Computed values

Q: What does rev-vdW-DF2 give for the reaction NiCp(NO)* → Ni(NO)* + (Cp)* on Ni-terminated δ-Ni2Si(100) (axes b < a < c) precovered with 3.8 Cl per nm² (periodic surface cell of 1.05 square nanometres) (remark: the barrier may be too high, as the path starts above the reactants' lowest state; the layer rearranges into a higher form than its reference, and a lower one may exist)?
A: The Ni-C distance in the transition state (breaking bond) is 2.67 Å, the magnitude of the transition state's imaginary frequency (rigid slab) is 168 cm-1, the net Bader charge on the adsorbate in the transition state is -0.10 e and the zero-point correction to the forward barrier is -0.03 eV.

Q: What does rev-vdW-DF2 give for the elementary step Ni(CH3)Cl* + * → NiCl* + CH3* on Ni(111)?
A: The Ni-C distance in the transition state (breaking bond) is 2.70 Å, the magnitude of the transition state's imaginary frequency (rigid slab) is 88 cm-1, the net Bader charge on the adsorbate in the transition state is -0.42 e and the zero-point correction to the forward barrier is -0.02 eV.